Calculated properties

CCr<sub>4</sub>Ge<sub>2</sub>N in P-3m1, no spin by r2SCAN+rVV10 -> DOS within ~0.4 eV of E<sub>F</sub> 0.972 states/eV per atom
Co6Li2CdSi3 in Cmmm by EV93 (remark: doubtful: the average over energy may be far from the value at the Fermi level itself, and can even change the other way) -> DOS within ~0.4 eV of E<sub>F</sub> 0.628 states/eV per atom
MoNb<sub>2</sub>S<sub>16</sub>V<sub>4</sub>W in Amm2 by rVV10 -> DOS within ~0.4 eV of E<sub>F</sub> 0.473 states/eV per atom, spin polarization near E<sub>F</sub> -18.09 %, largest local spin magnetic moment μ<sub>spin</sub> 0.859 Bohr magnetons
Fe<sub>3</sub>SSe<sub>3</sub> in R-3m by PBEsol+SOC -> DOS within ~0.4 eV of E<sub>F</sub> 1.428 states/eV per atom, largest local spin magnetic moment μ<sub>spin</sub> 2.555 Bohr magnetons, largest absolute orbital contribution to an atom's magnetic moment 0.156 Bohr magnetons
Cu<sub>4</sub>Ga<sub>4</sub>La<sub>3</sub> in I-43m by WC -> DOS within ~0.4 eV of E<sub>F</sub> 0.504 states/eV per atom
CoIrPdY<sub>4</sub> in P2/m by GAM -> DOS within ~0.4 eV of E<sub>F</sub> 0.712 states/eV per atom
Ge<sub>4</sub>Ir in P3<sub>1</sub>21, +2% uniaxial strain along [11-20], other dimensions held by r2SCAN+SOC -> DOS within ~0.4 eV of E<sub>F</sub> 0.205 states/eV per atom
MnPd<sub>4</sub>Pt in C2/m, +1% biaxial strain in the (001) plane by HSE06 -> DOS within ~0.4 eV of E<sub>F</sub> 0.592 states/eV per atom, spin polarization near E<sub>F</sub> -32.50 %, largest local spin magnetic moment μ<sub>spin</sub> 4.488 Bohr magnetons
Bi<sub>2</sub>CoFeO<sub>8</sub> in Cmmm by LDA+U -> DOS within ~0.4 eV of E<sub>F</sub> 0.223 states/eV per atom, spin polarization near E<sub>F</sub> 29.70 %, largest local spin magnetic moment μ<sub>spin</sub> 3.952 Bohr magnetons
Ni<sub>2</sub>NpSi<sub>2</sub> in I4/mmm by PBEsol (remark: doubtful: the average over energy may be far from the value at the Fermi level itself, and can even change the other way) -> DOS within ~0.4 eV of E<sub>F</sub> 1.658 states/eV per atom
Ag<sub>3</sub>AlF<sub>8</sub> in C222, -1% uniaxial strain along [100] by r2SCAN-L -> DOS within ~0.4 eV of E<sub>F</sub> 0.520 states/eV per atom
CHf<sub>6</sub>N<sub>5</sub> in C2/m by PBEsol -> DOS within ~0.4 eV of E<sub>F</sub> 0.265 states/eV per atom